{"compound": "Cs3Ag2Cl3I2", "space_group": "I4/mmm", "method": "hybrid DFT (HSE06)", "heat of formation [eV/atom]": -1.4}
{"compound": "cobalt gallium germanide (Co2GaGe2)", "space_group": "P-3m1", "method": "rMS-RPBEl", "remark": "doubtful: it includes the strain energy of another functional's geometry", "heat of formation [eV/atom]": -0.2}
{"compound": "GaAl3AsP2Bi", "space_group": "Cm", "method": "hybrid DFT (HSE06)", "heat of formation [eV/atom]": -0.4}
{"compound": "Cu4AlGa2BS8", "space_group": "C2", "method": "DFT (LDA)", "remark": "doubtful: it includes the strain energy of another functional's geometry", "heat of formation [eV/atom]": -0.7}